First-principles data

Cr2P (P-62m) by r2SCAN + spin-orbit coupling → magnetic anisotropy constant K 0.51 MJ/m³, E_MAE 0.062 meV per magnetic atom, magnetocrystalline anisotropy field μ₀H_A 4.6 T, magnetic hardness parameter √(K/(μ₀M_s²)) 2.87, theoretical maximum energy product 15 kJ/m³
Co2SbTe3 (Pm) by r2SCAN + spin-orbit coupling → magnetic anisotropy constant K 0.34 MJ/m³, E_MAE 0.14 meV per magnetic atom
Mo2Co3Ga (P63/mmc) by r2SCAN + spin-orbit coupling → magnetic anisotropy constant K -2.38 MJ/m³, E_MAE -0.38 meV per magnetic atom
CoRh4Zn2Sn (P4/mmm) by r2SCAN + spin-orbit coupling → magnetic anisotropy constant K 0.27 MJ/m³, E_MAE 0.19 meV per magnetic atom, magnetocrystalline anisotropy field μ₀H_A 1.9 T, magnetic hardness parameter √(K/(μ₀M_s²)) 1.66, theoretical maximum energy product 24 kJ/m³
Ni2MnGe (P4/mmm) by r2SCAN + spin-orbit coupling → magnetic anisotropy constant K 0.18 MJ/m³, E_MAE 0.021 meV per magnetic atom
CuInV4S8 (I-4m2) by r2SCAN + spin-orbit coupling → magnetic anisotropy constant K 0.018 MJ/m³, E_MAE 0.0072 meV per magnetic atom
Sc6Co5Pd (Cmmm) by r2SCAN + spin-orbit coupling → magnetic anisotropy constant K 0.018 MJ/m³, E_MAE 0.0044 meV per magnetic atom
Co2AlB2 (P4/mbm) by r2SCAN + spin-orbit coupling → magnetic anisotropy constant K 0.047 MJ/m³, E_MAE 0.0063 meV per magnetic atom
C14 Nb2Ni3Si by r2SCAN + spin-orbit coupling → magnetic anisotropy constant K -0.15 MJ/m³, E_MAE -0.014 meV per magnetic atom
Sr3Mn4Ge4 (I-43m) by r2SCAN + spin-orbit coupling → magnetic anisotropy constant K -0.60 MJ/m³, E_MAE -0.23 meV per magnetic atom
Co5Ni (Cmmm) by r2SCAN + spin-orbit coupling → magnetic anisotropy constant K 0.27 MJ/m³, E_MAE 0.018 meV per magnetic atom, magnetocrystalline anisotropy field μ₀H_A 0.37 T, magnetic hardness parameter √(K/(μ₀M_s²)) 0.32, theoretical maximum energy product 423 kJ/m³
NbV2Mn3 (P4/mmm) by r2SCAN + spin-orbit coupling → magnetic anisotropy constant K 0.39 MJ/m³, E_MAE 0.041 meV per magnetic atom
tetragonal Mn3Ge (I4/mmm) by r2SCAN + spin-orbit coupling → magnetic anisotropy constant K 1.68 MJ/m³, E_MAE 0.18 meV per magnetic atom, magnetocrystalline anisotropy field μ₀H_A 16 T, magnetic hardness parameter √(K/(μ₀M_s²)) 5.42, theoretical maximum energy product 14 kJ/m³ [measured: magnetic anisotropy constant 0.91 MJ/m³ (D0_22, 298 K)]
Zr3MnCo7Ir (R3m) by r2SCAN + spin-orbit coupling → magnetic anisotropy constant K -0.036 MJ/m³, E_MAE -0.0046 meV per magnetic atom
TlGdTe2 (R-3m) by r2SCAN + spin-orbit coupling → magnetic anisotropy constant K 0.13 MJ/m³, E_MAE 0.11 meV per magnetic atom
LaMn2As2 (I4/mmm) by r2SCAN + spin-orbit coupling → magnetic anisotropy constant K 0.10 MJ/m³, E_MAE 0.032 meV per magnetic atom
MnCuZn2 (P4/mmm) by r2SCAN + spin-orbit coupling → magnetic anisotropy constant K -0.74 MJ/m³, E_MAE -0.25 meV per magnetic atom
Mn2Ni (I41/amd) by r2SCAN + spin-orbit coupling → magnetic anisotropy constant K -0.32 MJ/m³, E_MAE -0.038 meV per magnetic atom
Cr4SnGeC2 (P-6m2) by r2SCAN + spin-orbit coupling → magnetic anisotropy constant K -0.058 MJ/m³, E_MAE -0.0092 meV per magnetic atom
Sc8CoAg2 (C2/m) by r2SCAN + spin-orbit coupling → magnetic anisotropy constant K 0.025 MJ/m³, E_MAE 0.036 meV per magnetic atom
Ti6MnAl2 (P-62m) by r2SCAN + spin-orbit coupling → magnetic anisotropy constant K -0.026 MJ/m³, E_MAE -0.024 meV per magnetic atom
VFe2Ni6 (C2/m) by r2SCAN + spin-orbit coupling → magnetic anisotropy constant K 0.087 MJ/m³, E_MAE 0.0060 meV per magnetic atom, magnetocrystalline anisotropy field μ₀H_A 0.24 T, magnetic hardness parameter √(K/(μ₀M_s²)) 0.36, theoretical maximum energy product 129 kJ/m³
FeRh4PdGa2 (P4/mmm) by r2SCAN + spin-orbit coupling → magnetic anisotropy constant K 0.41 MJ/m³, E_MAE 0.28 meV per magnetic atom, magnetocrystalline anisotropy field μ₀H_A 1.7 T, magnetic hardness parameter √(K/(μ₀M_s²)) 1.16, theoretical maximum energy product 75 kJ/m³
ordered Zr0.5Ti0.5Br3 (P-1) by r2SCAN + spin-orbit coupling → magnetic anisotropy constant K 0.055 MJ/m³, E_MAE 0.084 meV per magnetic atom
MnRu5Ga4 (P4/mmm) by r2SCAN + spin-orbit coupling → magnetic anisotropy constant K 0.60 MJ/m³, E_MAE 0.51 meV per magnetic atom
WMn2Pt9 (P4/mmm) by r2SCAN + spin-orbit coupling → magnetic anisotropy constant K -0.76 MJ/m³, E_MAE -0.43 meV per magnetic atom
Li2MnBr4 (Cmmm) by r2SCAN + spin-orbit coupling → magnetic anisotropy constant K 0.029 MJ/m³, E_MAE 0.030 meV per magnetic atom
FeCo6 (R-3) by r2SCAN + spin-orbit coupling → magnetic anisotropy constant K 0.072 MJ/m³, E_MAE 0.0050 meV per magnetic atom, magnetocrystalline anisotropy field μ₀H_A 0.084 T, magnetic hardness parameter √(K/(μ₀M_s²)) 0.14, theoretical maximum energy product 139 kJ/m³
Fe2NiIr (Cmmm) by r2SCAN + spin-orbit coupling → magnetic anisotropy constant K 1.36 MJ/m³
Ti2Co2In (Immm) by r2SCAN + spin-orbit coupling → magnetic anisotropy constant K 0.19 MJ/m³, E_MAE 0.046 meV per magnetic atom
Y2CoNi (P21/m) by r2SCAN + spin-orbit coupling → magnetic anisotropy constant K 0.26 MJ/m³, E_MAE 0.13 meV per magnetic atom
Ti6ZnIn (P4/mmm) by r2SCAN + spin-orbit coupling → magnetic anisotropy constant K -0.012 MJ/m³, E_MAE -0.0025 meV per magnetic atom